Within DFT (PBEsol), anatase (titanium dioxide) (-1% (001) biaxial strain) is found to have a total energy per atom referenced to zero strain of 2.112 meV atom⁻¹ and a mean in-plane stress σ_∥ (positive = tensile) of -2.772 GPa. ordered PbZr0.5Ti0.5O3 [Amm2] (+4.5% biaxial (001) strain at constant perpendicular cell length) was studied in DFT (PBEsol), where its computed E_g (direct) equals 2.729 eV. TaWCo6 [P4/mmm] was studied in DFT (r2SCAN), where its D(E) averaged from about 0.2 eV below to about 0.2 eV above E_F equals 0.866 states/eV per atom. zirconium diselenide [P-3m1] (+1% strain applied along the [1-100] axis) was studied in GFN1-xTB (tight binding) (remark: doubtful: it relaxed to a cell whose proportions differ from the given one's by over 8%), where its total energy per atom referenced to zero strain equals 0.542 meV atom⁻¹ and its applied uniaxial stress (σ > 0 for tension) equals 0.702 GPa. Within DFT (PBE), epsilon-Fe3Ge is found to have a D_calc of 8.222 g/cm^3, a mean NN distance of 2.523 Å, a lattice constant a of 5.147 Å, a lattice parameter c of 4.228 Å and an average nearest-neighbor distance at the 12-coordinate Fe site of 2.575 Å. Experimentally, Fe3Ge (P63/mmc) has a = 5.174, c = 4.222 Å (DO19 (Ni3Sn type), powder, X-ray diffraction). InAl2NP2 [I-4m2] was studied in DFT (r2SCAN), where its average electron effective mass equals 0.12 m_e. Within DFT (PBE), ScHfH4 [R-3m] is found to have a D(E) averaged from about 0.2 eV below to about 0.2 eV above E_F of 0.220 states/eV per atom. Within vdW-DF-cx, B2 HfOs is found to have a D(E) averaged from about 0.2 eV below to about 0.2 eV above E_F of 0.145 states/eV per atom.